Calculations on the reaction Al-O + H2O → Al-OH + H-O of one molecule with one Al-O bond in amorphous-phase LaAlO$_3$ (encounter complex at a typical 1.78 Å bond, attacked Al 4-fold coordinated by O, leaving O bound to 2 Al and 1 La at 114° and 122° to the bond) with r²SCAN+rVV10 (remark: a learned potential made the glass; other bonds change too) yield an Al(attacked)–O(leaving) distance of 1.79 angstrom, a distance between the attacked Al and the O of the molecule of 3.50 angstrom, a distance between the O of the molecule and the transferred H of 0.99 angstrom and an interatomic distance between the departing O and the migrating H of 3.14 angstrom.